First-principles data

r²SCAN+rVV10 gives InAlP₂ (P4̄m2) (remark: doubtful: it includes the strain energy of another functional's geometry) an excess enthalpy over a mechanical mixture of F4̄3m InP and F4̄3m AlP of 12.78 meV atom⁻¹.